First-principles data

TiPd2 (I4/mmm, tetragonal), Na_Ti, substituted fraction x = 1/9 by DFT-PBEsol => density of states within about 0.4 eV of the Fermi level 0.667 states/eV per atom
CsLiFeS2 (Cmme, orthorhombic) by DFT-HSE06 => net spin moment of the cell 24 μB, largest spin moment on one atom 3.516 μB
WOs2Sn (P4/mmm, tetragonal) by r2SCAN-L => calculated band gap 0.0 eV
Ta4Nb3N7 (P-6m2), O substituting for N (site 3 of 4), 3.57% O by DFT-HSE06 => calculated gap between filled and empty levels 0.000 eV
CoNiCu (P4mm, tetragonal), (110) surface plane, 5.2 Å thick by PBEsol+DMFT => largest lasting moment of a d shell in the paramagnet 1.741 μB, largest instantaneous moment of a d shell 1.894 μB
Cs2Ca2PSb (P4mm, tetragonal) by DFT-r2SCAN => shear modulus (Hill average) 10.72 GPa, Young's modulus (Hill average) 27.28 GPa, elastic constant C11 43.64 GPa, elastic constant C12 6.53 GPa, elastic constant C13 12.53 GPa, elastic constant C33 30.15 GPa
Mg4RhGa (I4/mcm), Zn substituting for Ga, 1 in 4 by AM05 (remark: doubtful: it includes the strain energy of another functional's geometry) => substitution energy 0.3 eV
SrLaRu2Si2 (P4mm, tetragonal), neutral V_Ru, supercell of 24 atoms by SG4 => density of states within about 0.4 eV of the Fermi level 0.667 states/eV per atom
uranium monoantimonide (Fm-3m, cubic), Hf_U, substituted fraction x = 1/16 by DFT-PBEsol => lattice constant a 6.068 Å, mean distance from the doped site to its 6 nearest neighbours 2.950 Å, change in volume per atom -1.146 %
ScInS3 (Cmc21, orthorhombic), two-dimensional crystal, 1L nanosheet by DFT (LDA) => mean electron mass 0.48 m_e
ZrTa3C4 (R-3m, rhombohedral) by mBEEF => density of states within about 0.4 eV of the Fermi level 0.287 states/eV per atom
Pb3CdSn3Te7 (P1), neutral Sn vacancy (site 2 of 3), 28-atom cell, from the pure elements by DFT-r2SCAN => defect formation energy 1.1 eV
Pd3Sb2 (Ibam, orthorhombic), (010) surface plane, 5.4 Å thick by DFT (LDA) => work function 4.4 eV
VSn (P6/mmm, hexagonal) by DFT-PBEsol (remark: doubtful: the average over energy may be far from the value at the Fermi level itself, and can even change the other way) => density of states within about 0.2 eV of the Fermi level 0.839 states/eV per atom
LaNiBi (F-43m, cubic), (110) surface plane, 4.7 Å thick by PBEsol+DMFT => largest lasting moment of a d shell in the paramagnet 0.005 μB, largest instantaneous moment of a d shell 0.959 μB
chalcopyrite copper aluminium diselenide, Ir_Cu, substituted fraction x = 1/10 by DFT-PBEsol => net spin moment of the cell 2 μB, largest spin moment on one atom 0.875 μB
TaAl7 (Fm-3m), Pb substituting for Al (next to 10 Al and 2 Ta), 1 in 56 by DFT-PBEsol => density of states within about 0.4 eV of the Fermi level 0.600 states/eV per atom
lead diiodide (P3m1, trigonal), two-dimensional crystal, 3L by DFT-r2SCAN => electron affinity 3.7 eV
K2S2O5 (P21/m, monoclinic), (010) surface plane, 6.1 Å thick by DFT (LDA) => calculated band gap 3.4 eV
MgPdO3 (R-3, rhombohedral) by DFT-r2SCAN => bulk modulus 175 GPa
hexagonal perovskite Ba5Ta4O15, Cd_Ta (3-fold site), substituted fraction x = 1/4 by mBEEF (remark: doubtful: it includes the strain energy of another functional's geometry) => substitution energy 11.6 eV
hexagonal indium zinc sulfide (P-3m1, trigonal), Pb_In (6-fold site), substituted fraction x = 1/12 by HSE06+D3(BJ) => largest spin moment on one atom 0.158 μB
Lu4PdAuCu2 (Pm) by PET-OMat-S (machine-learned potential) => bulk modulus 86 GPa
LaNpAu4Ge4 (Cmmm) by DFT-PBEsol => mean distance from La to its 16 nearest neighbours 3.343 Å
Pd4Au3In2 (C2/m) by AM05 => calculated band gap 0.0 eV
TiSn2PtSe8 (P3m1), neutral Se vacancy (site 7 of 8), 36-atom cell by DFT-HSE06 => calculated widest gap near the Fermi level 0.440 eV, calculated gap between filled and empty levels 0.440 eV
BaBF5 (Pmn21, orthorhombic), (100) surface plane, 5.0 Å thick by DFT-r2SCAN => ionization energy 9.4 eV
TaRuO4 (I41md, tetragonal), (110) surface plane, 4.8 Å thick by DFT-HSE06 => net moment 0.2 μB/atom
Zr2PdAl (P4/mmm) by MACE-MPA-0 (machine-learned potential) => elastic constant C44 58.08 GPa, Poisson's ratio (Hill average) 0.362, longitudinal speed of sound in a polycrystal 4.832 km/s, transverse speed of sound in a polycrystal 2.246 km/s, elastic Debye temperature 282.4 K
Pt4GeSi (P4/mmm), Sn substituting for Ge, 1 in 4 by DFT-HSE06 => density of states within about 0.4 eV of the Fermi level 0.224 states/eV per atom
Sc2HfCu (P4/mmm), (110) surface, 8.9 Å film by TASK => density of states within about 0.2 eV of the Fermi level 0.945 states/eV per atom
SrPt2As2 (P21/c), (010) surface, 8.9 Å film by DFT-HSE06 (remark: doubtful: the cells may differ in a second way, such as a distortion that only some of them made, so their differences needn't come from the stated change) => work function 4.0 eV